We ran PET-MAD-S 1.6+D3(BJ) (machine-learned potential) on Al₃NP₂ (space group P3m1) and found that its bulk modulus B is 100 GPa.
We ran r2SCAN on TiRh5 (space group Cmmm) and found that its density ρ is 11.20 g/cm³, its average nearest-neighbor distance is 2.681 angstrom, its unit-cell edge length a is 3.800 angstrom, its unit cell dimension b is 11.50 angstrom, its length of lattice vector c is 3.816 angstrom and its average of the 12 shortest interatomic distances from the Rh site is 2.700 angstrom.
When MgCdZnTe₃ (space group P2) is calculated with r2SCAN, the cell volume per atom is 29.1 A^3/atom.
We ran SCAN+rVV10 on MoB3 (space group R-3m) (+2.4% biaxial strain in the (0001) plane) and found that its cell volume per atom is 9.4 A^3/atom.